Calculated properties

## La6CO5 (010) (C2/m), 5.5 Å thick layer
HSE06 results
computed band gap: 0.0 eV

## Ba3SeTe2 (P-3m1)
PBEsol results
computed band gap: 1.4 eV

## YNi4ZnSn2 (11-20) (R-3m), 4.2 Å thick layer
HISS results
computed band gap: 0.0 eV

## Fe2Ir (C2/m), (001) surface, 17.5 Å film
HSE06 results
computed band gap: 0.0 eV